Q: What does r2SCAN+rVV10 give for Pd(111) grown on ferroelectric orthorhombic ZrO2(110) (remark: this method failed a lab check: work of separation)?
A: The ideal work of separation (W_sep) is 1.70 J/m2.

Q: What does r2SCAN+rVV10 give for Fd-3m LiZn(100) on Pnma Pd3B(110)?
A: The ideal work of separation (W_sep) is 2.98 J/m2, the shortest film–substrate distance is 2.31 Å and the ΔΦ (LiZn relative to Pd3B) is -1.35 eV.

Task: estimate the r2SCAN+rVV10 result for a Ru(0001) coating on ScPO4(100) (remark: this method failed a lab check: a work of adhesion's change between two substrates).
Answer: separation work 0.930 J/m2, min(W_sep, 2γ_metal) 0.927 J/m2 and contact angle 136 °

Task: estimate the r2SCAN+rVV10 result for P-3m1 Sc2C(0001) on P-421m BaS3(001), fit 2 (remark: this method failed a lab check: work of separation).
Answer: ideal work of separation (W_sep) 4.05 J/m2

Q: What does r2SCAN+rVV10 give for Pm-3m Ni3Si(110) on Cmc21 Sr2Nb2O7(010) (remark: this method failed a lab check: work of separation)?
A: The ideal work of separation (W_sep) is 1.31 J/m2.

Task: estimate the r2SCAN+rVV10 result for P4/nmm BiOCl(001) on Pnma Bi2S3(100).
Answer: ideal work of separation (W_sep) 0.267 J/m2, shortest film–substrate distance 3.22 Å and potential step due to the interface dipole -0.0266 eV

Task: estimate the r2SCAN+rVV10 result for MgI2(01-11) grown on La2O2Te(102), fit 2.
Answer: ideal work of separation (W_sep) 0.570 J/m2, shortest film–substrate distance 1.93 Å and potential step due to the interface dipole -0.112 eV

Q: What does r2SCAN+rVV10 give for NaHF2(01-12) grown on ferroelectric orthorhombic ZrO2(100)?
A: The ideal work of separation (W_sep) is 0.717 J/m2, the shortest film–substrate distance is 2.21 Å and the potential step due to the interface dipole is -2.59 eV.

Task: estimate the r2SCAN+rVV10 result for P4/mbm Hf3Ge2(111) on Pmn21 Cu2ZnSiS4(110) (remark: this method failed a lab check: work of separation).
Answer: ideal work of separation (W_sep) 1.86 J/m2

Task: estimate the r2SCAN+rVV10 result for I4/mmm ZrH2(101) on P63/mmc Ru(10-10).
Answer: ideal work of separation (W_sep) 3.83 J/m2, shortest film–substrate distance 1.77 Å and ΔΦ (ZrH2 relative to Ru) -1.08 eV

Task: estimate the r2SCAN+rVV10 result for LuPd(110) grown on AlP(110) (remark: this method failed a lab check: work of separation).
Answer: ideal work of separation (W_sep) 1.80 J/m2

As measured, Au on SiO2 has a work of adhesion of 0.246 J/m² (1373 K, liquid metal, in high vacuum, sessile drop).
Task: estimate the r2SCAN+rVV10 result for an Au(111) coating on rutile-type SiO2(110) (remark: this method failed a lab check: a work of adhesion's change between two substrates).
Answer: separation work 0.600 J/m2, min(W_sep, 2γ_metal) 0.599 J/m2 and contact angle 121 °

Task: estimate the r2SCAN+rVV10 result for P21/c ZnAs2(100) on I-4 Cu2ZnSnS4(001).
Answer: ideal work of separation (W_sep) 1.04 J/m2, shortest film–substrate distance 2.25 Å and potential step due to the interface dipole -0.0548 eV

Q: What does r2SCAN+rVV10 give for VH2(111) grown on Ti3Ge(110)?
A: The ideal work of separation (W_sep) is 2.76 J/m2, the shortest film–substrate distance is 1.87 Å and the ΔΦ (VH2 relative to Ti3Ge) is 0.812 eV.

Task: estimate the r2SCAN+rVV10 result for R32 Ni3Se2(10-11) on P63/mmc WSe2(0001) (remark: this method failed a lab check: work of separation).
Answer: ideal work of separation (W_sep) 0.387 J/m2

Q: What does r2SCAN+rVV10 give for Pnnm CaBr2(010) on Pnma YScO3(100)?
A: The ideal work of separation (W_sep) is 0.947 J/m2, the shortest film–substrate distance is 2.26 Å and the potential step due to the interface dipole is 1.37 eV.

Q: What does r2SCAN+rVV10 give for trigonal Si3N4(10-10) grown on AlN(11-20)?
A: The ideal work of separation (W_sep) is 2.46 J/m2, the shortest film–substrate distance is 1.55 Å and the potential step due to the interface dipole is 2.09 eV.

Task: estimate the r2SCAN+rVV10 result for NaScO2(10-14) grown on Cs2PbCl6(100).
Answer: ideal work of separation (W_sep) 0.177 J/m2, shortest film–substrate distance 2.77 Å and potential step due to the interface dipole 0.148 eV

Task: estimate the r2SCAN+rVV10 result for CuAl(10-1) grown on IrF3(0001) (remark: this method failed a lab check: work of separation).
Answer: ideal work of separation (W_sep) 4.71 J/m2

Q: What does r2SCAN+rVV10 give for RuO2(100) grown on ZrN(100), fit 2?
A: The ideal work of separation (W_sep) is 2.90 J/m2, the shortest film–substrate distance is 1.94 Å and the ΔΦ (RuO2 relative to ZrN) is 3.65 eV.

Q: What does r2SCAN+rVV10 give for Bi2Se3O10(100) grown on La4Ti3O12(10-14)?
A: The ideal work of separation (W_sep) is 0.845 J/m2, the shortest film–substrate distance is 1.80 Å and the potential step due to the interface dipole is 1.55 eV.

Task: estimate the r2SCAN+rVV10 result for MoSe2(0001) grown on CrGeTe3(0001).
Answer: ideal work of separation (W_sep) 0.288 J/m2, shortest film–substrate distance 3.77 Å and potential step due to the interface dipole 0.0906 eV

Task: estimate the r2SCAN+rVV10 result for an Ir(111) coating on rutile-type SiO2(100) (remark: this method failed a lab check: a work of adhesion's change between two substrates).
Answer: separation work 0.400 J/m2, min(W_sep, 2γ_metal) 0.395 J/m2 and contact angle 150 °

Q: What does r2SCAN+rVV10 give for ZnSeO3(H2O) in bilayer form?
A: The work of adhesion (W_ad) is 0.250 J/m2, the shear stiffness is 30.8 GPa/nm and the interlayer gap between outermost atomic planes is 2.53 Å.

Task: estimate the r2SCAN+rVV10 result for TaSe3(001) grown on monoclinic HfO2(10-1) (remark: this method failed a lab check: work of separation).
Answer: ideal work of separation (W_sep) 0.577 J/m2

Task: estimate the r2SCAN+rVV10 result for Fm-3m TiN(100) on Cmcm Fe3Al2Si4(001).
Answer: ideal work of separation (W_sep) 2.81 J/m2, shortest film–substrate distance 1.89 Å and ΔΦ (TiN relative to Fe3Al2Si4) -1.18 eV

Task: estimate the r2SCAN+rVV10 result for SrWO4(001) grown on RuS2(100).
Answer: ideal work of separation (W_sep) 1.33 J/m2, shortest film–substrate distance 2.23 Å and potential step due to the interface dipole -0.683 eV

Task: estimate the r2SCAN+rVV10 result for MoSe2(0001) grown on SrCO3(100), fit 2.
Answer: ideal work of separation (W_sep) 0.292 J/m2, shortest film–substrate distance 2.91 Å and potential step due to the interface dipole 0.0439 eV

Task: estimate the r2SCAN+rVV10 result for P4mm BaTiO3(100) on I4/mmm Rb2HgO2(001).
Answer: ideal work of separation (W_sep) 1.71 J/m2, shortest film–substrate distance 2.10 Å and potential step due to the interface dipole 4.63 eV

Q: What does r2SCAN+rVV10 give for Bi2GeO5(100) grown on Ta3N5(110)?
A: The ideal work of separation (W_sep) is 1.78 J/m2, the shortest film–substrate distance is 2.03 Å and the potential step due to the interface dipole is -1.80 eV.

Q: What does r2SCAN+rVV10 give for In(110) grown on V3B4(001)?
A: The ideal work of separation (W_sep) is 3.25 J/m2, the shortest film–substrate distance is 2.67 Å and the ΔΦ (In relative to V3B4) is 0.0373 eV.

Q: What does r2SCAN+rVV10 give for HfIr3(100) grown on cubic TaN(100)?
A: The ideal work of separation (W_sep) is 4.53 J/m2, the shortest film–substrate distance is 2.38 Å and the ΔΦ (HfIr3 relative to TaN) is 2.04 eV.